Calculated properties

[r2SCAN meta-GGA] Ca5Ga6O14(010) slab in Cmc21, terminated by 2 O (out of CaO2), with O, half a layer of Ga, Ca (out of CaO2) and 2 O beneath: calculated surface electronic gap = 2.63 eV
[r2SCAN meta-GGA] Ta3Ge in P42/n, (110) surface, ending in Ta over Ta and TaGe: outward shift δz of outer Ta atoms with respect to mid-slab = -0.34 Å
[r2SCAN meta-GGA] KVO3 in Pbcm, (120) surface, ending in O over O and O: outward shift δz of outer O atoms with respect to mid-slab = -0.16 Å
[DD-RSH-CAM] Si2ON2 in Cmc21, N vacancy (V_N) (remark: further charges may be stable): ZPL position for electron capture by a center of charge +1 = 4.09 eV, relaxation energy for electron capture in charge state +1 = 1.42 eV, ⟨ħω⟩ (e⁻ capture, initial q = +1) = 82 meV, Huang–Rhys factor S (lower bound, electron capture, q = +1) = 17.3, classical activation energy for non-radiative electron capture by a centre of charge +1 = 1.25 eV, photoluminescence peak energy for radiative recombination of a conduction-band electron with the defect in charge state +1 = 2.67 eV
[HSE06 hybrid DFT] Ag2Mo2O7 in P-1, S dopant on an O site (S_O), Wyckoff site 2i, x = 0.14, y = 0.75, z = 0.84: charge-state transition level (+/3+) referenced to the VBM = 0.49 eV, charge-state transition level (+/3+) under the CBM = 2.59 eV, charge-state transition level (0/+) referenced to the VBM = 0.80 eV, charge-state transition level (0/+) under the CBM = 2.28 eV
[r2SCAN with HSE06 band edges] Ga2GeSe in I-42d, N on Se's site, in the growth that favours it most: formation energy E_f of the defect with charge 0 for a Fermi level at the top of the valence band = 2.19 eV, formation energy E_f of the defect with charge -1 for a Fermi level at the top of the valence band = 2.23 eV
[r2SCAN+rVV10] K2PtTe2 in Immm, (001) surface, ending in K over PtTe2: outward shift δz of outer K atoms with respect to mid-slab = -0.32 Å
[r2SCAN meta-GGA] Ti3AuAl2(131) slab in Cmmm, Ti3AuAl2-terminated, with Ti3AuAl2 beneath: electron work function = 4.32 eV
[r2SCAN with HSE06 band edges] M'-YTaO4, H at an interstitial site (H_i): charge-state transition level (-/+) referenced to the VBM = 4.07 eV, charge-state transition level (-/+) under the CBM = 1.60 eV
[r2SCAN with HSE06 band edges] Bi3(TeO6)(BO3) in P63, N dopant on an O site (N_O), crystallographic site 6c, frac. coords. [0.12, 0.58, 0.72]: ZPL position for electron capture by a center of charge 0 = 2.83 eV, relaxation energy for electron capture in charge state 0 = 0.96 eV, ⟨ħω⟩ (e⁻ capture, initial q = 0) = 45 meV, Huang–Rhys factor S (lower bound, electron capture, q = 0) = 21.3, classical activation energy for non-radiative electron capture by a centre of charge 0 = 0.91 eV, photoluminescence peak energy for radiative recombination of a conduction-band electron with the defect in charge state 0 = 1.87 eV
[r2SCAN meta-GGA] MgRuSn4 in I4/mcm, (001) surface, ending in half a plane of Mg over 2 Sn: outward shift δz of outer Mg atoms with respect to mid-slab = -0.33 Å
[r2SCAN meta-GGA] zinc-blende GaAs, vacancy-assisted diffusion of substitutional S on As sites, charge state +2 (remark: The guest and the vacancy have formal charges of one sign, so they may repel, and be kept together only by the definition; this method missed its lab check): E_m (3D) = 2.26 eV
[r2SCAN with HSE06 band edges] Ag4SiO4 in P42/n, Si vacancy (remark: further charges may be stable): ZPL position for electron capture by a center of charge -1 = 1.31 eV, relaxation energy for electron capture in charge state -1 = 0.14 eV, photoluminescence peak energy for radiative recombination of a conduction-band electron with the defect in charge state -1 = 1.17 eV, full width at half maximum of the emission band at 300 K for electron capture at charge -1 = 0.20 eV
[HSE06 hybrid DFT] Cu4CdZnSn2S8 in P-42m, Li dopant on a Zn site (Li_Zn): charge-state transition level (-/0) referenced to the VBM = 0.06 eV, charge-state transition level (-/0) under the CBM = 1.07 eV
[r2SCAN meta-GGA] Mn5GeB2(110) slab in I4/mcm, terminated by 2 Mn, with Mn2Ge2 beneath: electron work function = 4.35 eV
[r2SCAN meta-GGA] In0.208Lu1.792O3 in Ia-3, random alloy: formation energy = -3.64 eV per atom
[r2SCAN with HSE06 band edges] BaTi2F10 in C2/c, Ho dopant on a Ba site (Ho_Ba) (remark: further charges may be stable): ZPL for capture of a valence-band hole (initial charge state 0) = 4.47 eV, Franck–Condon shift for hole capture at charge 0 = 1.33 eV, mean phonon energy ħω for hole capture at q = 0 = 65 meV, lower bound on the HR factor for hole capture at charge 0 = 20.3, ΔE_b (classical, nonradiative hole capture, q = 0) = 1.86 eV, free-to-bound emission peak (radiative hole capture, initial q = 0) = 3.14 eV
[r2SCAN+rVV10 with HSE06 band edges] SrCa2Se3 in P-3m1, Sr vacancy: full width at half maximum of the emission band at 300 K for electron capture at charge -1 = 0.38 eV
[r2SCAN with HSE06 band edges] PtSi3P2 in P1, Ge dopant on a P site (Ge_P), position 1a, x/a = 0.44, y/b = 0.68, z/c = 0.33: charge-state transition level (-/0) referenced to the VBM = 0.01 eV, charge-state transition level (-/0) under the CBM = 1.00 eV
[r2SCAN meta-GGA] Cu2MgGeSe4(101) slab in I-42m, terminated by half a layer of Mg, with Se beneath: specific surface energy = 0.55 J/m²
[r2SCAN with HSE06 band edges] Ba2HfO4 in I4/mmm, interstitial Hf (Hf_i) (remark: further charges may be stable): unpaired electron number in the q = +4 state = 0.00, unpaired electron number in the q = +2 state = 0.00, unpaired electron number in the q = +1 state = 1
[r2SCAN with HSE06 band edges] BiO2 in C2/c, N on O's site, site 8f at 0.18 0.44 0.66, in equilibrium with the phases into which the crystal would decompose (remark: further charges may be stable): defect formation energy with E_F halfway between the VBM and CBM = 4.24 eV
[HSE06 hybrid DFT] wurtzite GaN, Ga-C pair (Ga_i–C_N) (remark: shallow levels aren't counted): most positive stable net charge = 2 e, most negative stable charge state = 0 e
[r2SCAN with HSE06 band edges] rutile SnO2 in P42/mnm, Co at an interstitial site (Co_i), at the defect's most favorable μ limit (remark: further charges may be stable): defect formation energy with E_F halfway between the VBM and CBM = -0.30 eV